Computed values

Calculations on Li3Y4Ir2I6 [Pm] with r2SCAN+rVV10 yield an intermediate-to-minimum plasma frequency ratio of 8.3.

With r²SCAN, we obtain for RbGeBrCl2 [Pna21] a low-frequency dielectric constant of 7.2.

With isotropic Eliashberg theory in PBEsol, we obtain for TcBe2 [P6_3/mmc] an isotropic Eliashberg Tc of 1.3 K.

Calculations on K2TlTe6 [I4/mmm] with r2SCAN+rVV10 yield a width of the spectral range with hyperbolic behavior of 2.89 eV, a C* value in CIELAB colour space of 2, a CIE 1976 lightness (L*) of 86, a colour coordinate a* of 0.00, a CIE 1976 colour parameter b* of 2 and a minimum ħω_p over polarizations of 0.33 eV.

Calculations on Cs2Sb2B2O7 [P-3m1] with DD-r2SCANH with spin-orbit coupling yield a calculated band-gap energy of 5.24 eV.

With r2SCAN with spin-orbit coupling, we obtain for Ba2Pb [P6_3/mmc] an E_inv (r2SCAN, negative for inverted bands) of -1.05 eV.

Calculations on NaYCu2P2 [P-3m1] with HSE06 with spin-orbit coupling yield an E_inv (HSE06, negative for inverted bands) of 1.19 eV, an Eg (HSE06+SOC) of 0.00 eV and a topological gap (HSE06) of 0.00 eV.

Calculations on KNaCa2Cl6 [R3] with r2SCAN, at 0 K, by one route yield a spontaneous polarisation of 14.3 μC cm⁻².

Calculations on Y5PdTe4 [R-3m] with r²SCAN yield a formation energy per atom of -1.39 eV/atom.

Calculations on MoTc3Al2B4 [Cmcm] with r²SCAN yield a formation energy per atom of -0.53 eV/atom.

Calculations on Mg2ZnAsN [P4/mmm] with r²SCAN yield a magnetization M of 0.00 Bohr magnetons per atom.

Calculations on Gd2SnS2Br4 [P-3m1] with r2SCAN+rVV10 yield a mean atomic volume of 30.4 A^3/atom.

With r2SCAN+rVV10, we obtain for LiIn2Te3I [Cm] a low-frequency dielectric constant of 9.2.

Calculations on Ba2H3Br [P-3m1] with r2SCAN+rVV10 yield a formation energy per atom of -1.19 eV/atom.

Calculations on Tl3InCl4 [R-3m] with r2SCAN+rVV10 yield a density ρ of 6.64 g/cm^3, a decomposition energy (negative if stable) of 25 meV/atom and an energy of cohesion of 3.02 eV/atom.

With r2SCAN+rVV10, we obtain for Sc3ZrC3 [R3c] a formation energy per atom of -0.61 eV/atom.

With r2SCAN+rVV10, we obtain for NiAs2 [C2/c] a lowest optic-mode frequency ω_opt,min of 78 cm⁻¹ and a highest Γ-point phonon frequency including LO–TO splitting of 329 cm⁻¹.

With r2SCAN, for one domain at 0 K, we obtain for NaOH [R3m] an absolute value of the piezoelectric charge constant d33 along the c axis of 33.8 pC/N.

With r²SCAN, we obtain for NiRhH2 [R-3m] a lowest optic-mode frequency ω_opt,min of 115 cm⁻¹, a maximum zone-center phonon frequency without the nonanalytic correction of 841 cm⁻¹ and a vibrational frequency of H with all other atoms fixed of 510 cm⁻¹.

With r2SCAN+rVV10, we obtain for β-SeO2 a calculated band-gap energy of 4.15 eV.

With r2SCAN+rVV10, we obtain for CdBr2F8 [P4/mcc] a mean atomic volume of 16.1 A^3/atom.

Calculations on Cd2Mn3O8 [C2/m] with r2SCAN+U yield a density ρ of 5.86 g/cm^3 and a decomposition energy (negative if stable) of -43 meV/atom.

With r²SCAN, we obtain for CsLaMo2O8 [P4/nnc] a density ρ of 4.74 g/cm^3, a decomposition energy (negative if stable) of -26 meV/atom and an energy of cohesion of 5.86 eV/atom.

With r2SCAN+rVV10, we obtain for NaInSi2O6 clinopyroxene a magnetization M of 0.00 Bohr magnetons per atom.